{"compound": "ZrNiPt2", "space_group": "No. 139", "method": "DFT-r2SCAN", "density [g/cc]": 14.61, "E_hull (compound itself excluded from the hull) [meV/atom]": 42, "energy of cohesion [eV atom⁻¹]": 6.30, "electronic density of states at the Fermi level N(EF) [per eV per atom]": 0.45}
{"compound": "ScCoNiSi2", "space_group": "No. 119", "system": "wavelength: 633, thickness: 10", "method": "PBEsol, for the best-conducting or the mean polarisation", "remark": "above a zero of ε1 at 1.82 eV that is too damped to count", "lowest plasmon energy (best-conducting or mean polarization) [eV]": 18.65}